DFT results

With mBEEF, we obtain for a (110) slab of dipotassium hexabromoosmate (C2/m, #12) (11.7 Å film) a maximum local spin moment of 1.569 μ_B. Calculations on Cu₃Ni₄Pd (P2/c, #13) with r2SCAN+rVV10 yield a mean density of states in a window of roughly ±0.4 eV centred on E_F of 0.874 states/eV per atom and a maximum local spin moment of 0.721 μ_B. Calculations on HfSc₄Mg₃ (P4/mmm, #123) with r2SCAN+SOC (remark: doubtful: it includes the strain energy of another functional's geometry) yield a ΔE_f of -0.03 eV/atom. With r2SCAN+D3(BJ), we obtain for an yttrium atom occupying a zirconium lattice site (YZr) in Pd₄TiZrHfAs₄ (Pm, #6) (1 in 4) (remark: doubtful: it includes the strain energy of another functional's geometry) a substitution energy of -0.26 eV. Calculations on Ti substituting for Zr in MgZrAu6 (C2/m) (1 in 4) with r²SCAN yield a mean density of states in a window of roughly ±0.4 eV centred on E_F of 0.372 states/eV per atom. With BEEF-vdW, we obtain for a neutral magnesium-on-zinc antisite defect (MgZn) (site 3 of 3) in Zn₅Pd₆Mg (Cmmm, #65) (36-atom cell, from the pure elements) (remark: doubtful: it includes the strain energy of another functional's geometry) a ΔE_f of -0.27 eV. With N12, we obtain for Ir₂Si (Pnma, #62) a V/N of 13.4 Å3/atom. With GGA-PBEsol, we obtain for neutral hydrogen in an interstitial position (Hᵢ) in ZrBaSiO₅ (C2/c, #15) (32-atom cell) a total magnetic moment per cell of 1 μ_B. With rev-vdW-DF2, we obtain for an antimony atom occupying a platinum lattice site (SbPt) (10-fold site) in Pt₂Ge (P31m, #157) (1 in 18) a mean density of states in a window of roughly ±0.4 eV centred on E_F of 0.337 states/eV per atom. With HISS, we obtain for a neutral ruthenium vacancy (VRu) (next to 6 Rh and 6 Ru) in Rh₇Ru₅ (P2/m, #10) (24-atom cell) a mean density of states in a window of roughly ±0.4 eV centred on E_F of 0.798 states/eV per atom. Calculations on SnInNi₂Cu₄ (Imma, #74) with SOGGA11 yield a mean density of states in a window of roughly ±0.4 eV centred on E_F of 0.449 states/eV per atom. With r²SCAN, we obtain for InAl₃O₄ (Amm2, #38) a calculated density of 3.857 g/cc, an avg. NN distance r_NN of 1.932 Å, a cell parameter a of 5.063 Å, a b-axis lattice constant of 5.062 Å, a unit cell dimension c of 8.726 Å and a mean bond length at the In site for 4-fold coordination of 2.232 Å.